First-principles data

crystal; space group; system; functional; remark; result
ScInN2; P4/mmm; -; PET-MAD-S 1.6 (machine-learned potential); -; "elastic modulus C44 134.8 GPa; Poisson's ratio (Voigt–Reuss–Hill average) 0.235; longitudinal acoustic velocity (polycrystalline average) 7.456 km/s; aggregate shear-wave velocity VS 4.386 km/s; Debye temperature from elastic wave velocities 632.5 K"
orthorhombic Ru7Rh; Amm2, No. 38; sheared by +3.6% between the [001] and [100] axes; DFT-PBEsol; -; "DOS within ~0.2 eV of EF 0.827 states/eV per atom; energy relative to the unstrained structure 10.57 meV atom⁻¹; shearing stress 7.153 GPa"
rock-salt TiN; Fm-3m, No. 225; +2.25% (001) biaxial strain; DFT-PBE; without LO-TO splitting; highest optical phonon frequency at Γ 526 1/cm
LaBiAl2O6; P42/mcm; -; PBEsol+D3; -; harmonic mean of the directional hole effective masses 1.159 m0